Computed values

Compound, Space group, Method, Mean atomic volume [Å³/atom]
CaRhNiGe₂, I-4m2, r2SCAN meta-GGA, 17.1